First-principles data

According to PET-OMAD-S (machine-learned potential), Ag$_2$HgGeTe$_4$ (I$\bar{4}$, no. 82) has an enthalpy of formation of -0.04 eV atom⁻¹. At the r²SCAN level, a neutral O interstitial in InAl5P2Sb4 (P1) (36-atom cell) shows a calculated widest gap in the density of states around E$_F$ of 0.952 eV and a calculated E$_{LUMO}$ − E$_{HOMO}$ of 0.952 eV. According to HSE06, substitutional vanadium on the zirconium site (8-fold site) in Zr$_5$Ga$_3$ (P6$_3$/mcm, no. 193) (1 of 20 replaced) has a ΔE$_{sub}$ of 0.50 eV. At the PBEsol+DMFT level, the (110) surface plane of TiW$_2$Mn (F$\bar{4}$3m, no. 216) (8.6 Å slab) shows a largest paramagnetic-state d-shell local moment at long times of 1.726 μB, a highest instantaneous on-site magnetic moment of the d electrons of 2.636 μB and a quasiparticle mass renormalisation of 1.764. At the r²SCAN level, a neutral vacant boron site (VB) (site 1 of 2) in TiWB$_2$ (Amm2, no. 38) (28-atom cell, chemical potentials of the pure elements) shows a ΔE$_f$ of 3.04 eV. At the r²SCAN level, GaSi$_2$GeC$_3$N (Pm, no. 6) shows an orientationally averaged effective hole mass (harmonic average) of 0.554 mₑ, a Voigt–Reuss–Hill shear modulus of 167.2 GPa, an isotropic Young's modulus in the Voigt–Reuss–Hill (VRH) scheme of 396.8 GPa, a mixing enthalpy with respect to Pm GaSi$_3$C$_3$N and Pm GaGe$_3$C$_3$N of -13.46 meV/atom, a VRH Poisson's ratio of 0.187 and a calculated Vickers hardness (empirical relation) of 25.25 GPa. According to HSE06, a neutral Ir vacancy (6-fold site) in Ir3Ni5Si8 (Cm) (32-atom cell, from the pure elements) (remark: doubtful: it includes the strain energy of another functional's geometry) has a ΔE$_f$ of 3.02 eV. At the HSEsol level, the (010) surface plane of KTlCdSnTe$_4$ (I222, no. 23) (12.6 Å slab) shows a calculated minimum direct band gap of 2.005 eV. According to rMGGAC, substitutional bismuth on the selenium site (BiSe) (site 2 of 3) in ordered PbSnS$_{0.5}$Se$_{1.5}$ (P4mm, no. 99) (1 of 12 replaced) has a calculated E$_{LUMO}$ − E$_{HOMO}$ of 0.000 eV. According to AM05, SnZr$_2$STe$_4$Se (Cm, no. 8) has a N(E) within ~0.4 eV of E$_F$ of 0.458 states/eV per atom. At the r²SCAN level, Sc$_2$IrNiPt$_2$ (C2/m, no. 12) (remark: doubtful: the cell and its end members may not have kept one structure) shows a mixing enthalpy with respect to R$\bar{3}$m Sc$_2$IrNi$_3$ and R$\bar{3}$m Sc$_2$IrPt$_3$ of -70.04 meV/atom. According to HSEsol, Zr$_5$ScNbRh$_5$ (P1, no. 1) (closely spaced dopants) has a N(E) within ~0.4 eV of E$_F$ of 0.493 states/eV per atom. At the HSE06 level, the (100) surface plane of MgTe (P4$_2$/mnm, no. 136) (3.9 Å slab) shows a calculated bandgap energy of 3.58 eV. When bulk MgTe (phase not stated) is measured, the band gap is 3.49 eV. At the r²SCAN level, substitutional titanium on the zirconium site (TiZr) in HfZr$_2$NbN$_4$ (P4/mmm, no. 123) (1 of 8 replaced) shows a lattice constant a of 3.188 angstrom, a c-axis lattice parameter of 9.038 angstrom, a mean dopant–neighbour distance over the 6 closest atoms of 2.202 angstrom and a volumetric strain based on volume per atom of -1.264 %. At the GAM level, Ta substituting for Nb in NbSi4C5 (P3m1) (1 in 7) shows a N(E) within ~0.4 eV of E$_F$ of 0.221 states/eV per atom. According to HSE06, La substituting for Sc (14-fold site) in Sc2Pd (Fd-3m) (1 in 16) has a calculated E$_{LUMO}$ − E$_{HOMO}$ of 0.000 eV.